Calculated properties

When a neutral titanium vacancy (Vac$_\text{Ti}$) in TiV$_{2}$Ir (P4$_{2}$/mmc) (32-atom simulation cell, with respect to the elemental phases) is calculated with r2SCAN, the energy of formation is 2.3 eV.
When a neutral tin vacancy (V$_\text{Sn}$) (5-fold site) in Ba$_{2}$SrPd$_{4}$Sn$_{3}$ (P$\bar{4}$m2) (30-atom simulation cell, with respect to the elemental phases) is calculated with HSE06 (remark: doubtful: it includes the strain energy of another functional's geometry), the energy of formation is 2.2 eV.
We ran PBEsol on a (1 1 0)-oriented surface of YSc$_{2}$Ir$_{3}$ (P4/mmm) (9.1 Å thick film) and found that its E$_{vac}$ − E$_{F}$ is 4.0 eV.
We ran HSE06 on a neutral W vacancy (next to 6 Te) in W2V2S5Te3 (P3m1) (36-atom cell, from the pure elements) (remark: doubtful: it includes the strain energy of another functional's geometry) and found that its energy of formation is 3.0 eV.
When a (1 1 0)-oriented surface of AgBi$_{3}$O$_{4}$Br$_{2}$ (Amm2) (5.9 Å thick film) is calculated with HSE12, the electron affinity χ is 2.6 eV.
When a (11$\bar{2}$0)-oriented surface of CoAuIn (P3m1) (4.4 Å thick film) is calculated with vdW-DF-cx, the E$_{vac}$ − E$_{F}$ is 4.4 eV.
We ran PBEsol on Mg$_{3}$HgSe$_{2}$Te$_{2}$ (Amm2) and found that its Hill shear modulus is 13.08 GPa, its E$_{VRH}$ is 35.57 GPa, its ν$_{H}$ is 0.360, its v$_{L}$ (polycrystal) is 3.550 km s⁻¹, its speed of sound (shear waves, polycrystal) is 1.661 km s⁻¹ and its Debye temperature from elastic constants is 179.1 K.
When Nb6VPt (I4/mmm) is calculated with r2SCAN+SOC (remark: doubtful: it includes the strain energy of another functional's geometry), the enthalpy of formation is -0.2 eV/atom.